At the transition-state theory on r2SCAN+rVV10 level, the reaction Si-CH3 + HCl → Si-Cl + CH4 of one molecule with one Si-CH3 bond in organosilica glass (SiCOH) with Si:CH3 = 3:2 (model composition Si₂₇C₁₈O₄₅H₅₄) (single site chosen for a low-energy transition state: bond length 1.83 Å, Si under attack with 3 O and 1 C neighbors, departing C with 3 H and 1 Si neighbors and angles to the bond of 111°, 111° and 111°) (remark: not checked against measurements; the glass is a bond-switching model; no tunnelling or back reaction) shows a log10 prefactor (s⁻¹, incl. ZPE term, 900 °C) of 11.8.
At the transition-state theory on r2SCAN+rVV10 level, the reaction Si-CH3 + HF → Si-F + CH4 of one molecule with one Si-CH3 bond in amorphous SiCN:H dielectric whose H atomic fraction is 39% (represented by Si₃₆N₂₂C₂₈H₅₄) (for one representative 1.87 Å Si–C bond, attacked Si coordinated by 2 N and 2 C, leaving C by 3 H and 1 Si, at 107°, 111° and 115° to the breaking bond) (remark: not checked against measurements; the glass is a bond-switching model; no tunnelling or back reaction) shows a log10 prefactor (s⁻¹, incl. ZPE term, 900 °C) of 13.4.